compound, space group, system, functional, "avg. 1NN radial relaxation around the defect (+ outward, − inward) [Å]", maximum host-atom displacement [Å]
Cd3S2Se, Imm2, "neutral S-on-Se antisite, 30-atom cell", r²SCAN, -0.086, 0.086
tetragonal Ba₂ZrSnO₆ (barium zirconium tin oxide), P4/mmm, "neutral O vacancy (next to 2 Sn), 30-atom cell", r²SCAN, -0.164, 0.332
orthorhombic HfTiSi₄ (hafnium titanium silicide), F222, "neutral Si vacancy (next to 3 Hf, 9 Si and 2 Ti), 36-atom cell", PBE, -0.021, 0.058
Ge5SiN8, I-4, "neutral Si-on-Ge antisite (site 1 of 2), 28-atom cell", LDA, -0.088, 0.093
MoVS4, P-6m2, "neutral S vacancy (next to 3 V), 24-atom cell", PBE+D3(BJ), 0.188, 0.519
cubic intermetallic Na₂CdPb, F-43m, "neutral Pb-on-Cd antisite, 32-atom cell", PBEsol, 0.094, 0.127
monoclinic PdNiSi₂ (palladium nickel silicide), P2₁/m, "neutral Pd vacancy, 32-atom cell", PBE, -0.093, 0.231
trigonal Hg₂SeTe, P3m1, "neutral Hg-on-Te antisite, 36-atom cell", PBEsol, 0.115, 0.340
rhombohedral Y₂TeSe, R-3m, "neutral Te vacancy, 28-atom cell", PBEsol, -0.088, 0.100
RuNiSi2, Pmn21, "neutral Ru vacancy, 32-atom cell", PBE, -0.106, 0.175
WC-type NbN, -, "neutral Nb vacancy, 36-atom cell", LDA, 0.112, 0.158
tetragonal SiS2, I-42d, "neutral Si vacancy, 30-atom cell", PBE, -0.491, 0.889
cubic W₃Mn₃C (tungsten manganese carbide), Fd-3m, "neutral Mn vacancy (12-fold site), 28-atom cell", PBEsol, -0.023, 0.088
Ga8Se7S, P3m1, "neutral Se vacancy (site 2 of 7), 48-atom cell", PBE+D3(BJ), -0.382, 0.384
orthorhombic Ge₂SSe, Pmn2₁, "neutral S-on-Se antisite, 32-atom cell", rev-vdW-DF2, -0.088, 0.094
alpha-AgCuPO₄, -, "neutral Cu vacancy, 28-atom cell", r²SCAN, 0.269, 0.619